First-principles data

Task: estimate the DFT-r2SCAN result for silver at the zinc position (AgZn) (site 1 of 3) in MgLa$_2$Pt$_3$Zn$_4$ in C222 (1 of 12 replaced).
Answer: density of states within about 0.4 eV of the Fermi level 0.483 states/eV per atom

Task: estimate the BLYP result for Ba$_2$AuCu(110) in Amm2 (film 9.7 angstroms in thickness) (remark: doubtful: it includes the strain energy of another functional's geometry).
Answer: surface energy 0.5 J/m2

Task: estimate the DFT-r2SCAN result for the (101) surface of Nb3IrPt2 in P4/mmm (8.2 Å film).
Answer: mean distance to the nearest neighbour 2.730 Å, distance between the film's outermost nuclei 7.121 Å and shortest distance between two atoms 2.643 Å

Q: What does HSE03 give for a thin film exposing the (110) face of ordered In$_{0.5}$Ga$_{0.5}$Bi (slab thickness of about 13 Å, surface indexed in the ordered cell) (remark: doubtful)?
A: The density of states within about 0.2 eV of the Fermi level is 0.356 states/eV per atom.

Q: What does r2SCAN+D3(BJ) give for a neutral vacancy on the oxygen sublattice (VO) (5-fold site) in C$_2$BiO$_3$ in C2/m (36 atoms per supercell)?
A: The largest shift of a host atom is 0.242 Å.

Q: What does HSE12 give for EuPdP in P6$_3$/mmc?
A: The calculated band gap is 0.0 eV.

Q: What does rVV10 give for a neutral vacancy on the vanadium sublattice (v$_{V}$) (site 4 of 4) in MoV$_4$SSe$_9$ in R3m (45 atoms per supercell) (remark: doubtful)?
A: The net spin moment of the cell is 8.523 μB.

Task: estimate the SevenNet-l3i5 (machine-learned potential) result for a neutral vacancy on the fluorine sublattice (VF) in a sheet of ZrP$_2$O$_6$F$_2$ (33-atom supercell, elemental reference states).
Answer: formation energy 5.0 eV

Q: What does PET-OMAD-S (machine-learned potential) give for Y$_2$HfO$_5$(001) in Cmcm (film 5.4 angstroms in thickness)?
A: The surface energy is 1.4 J/m2.

Task: estimate the DFT-r2SCAN result for the (010) surface of UFeSi in Pnma (5.8 Å film).
Answer: mean distance to the nearest neighbour 2.355 Å, distance between the film's outermost nuclei 4.267 Å and shortest distance between two atoms 2.240 Å

Q: What does DFT (LDA) give for a thin film exposing the (110) face of Ti$_3$Sn (≈10-Å-thick layer)?
A: The work function is 4.8 eV.

Q: What does HSE12s give for IrNi$_5$Zn$_6$(010) in Cmmm (film 18.3 angstroms in thickness)?
A: The density of states within about 0.2 eV of the Fermi level is 0.295 states/eV per atom.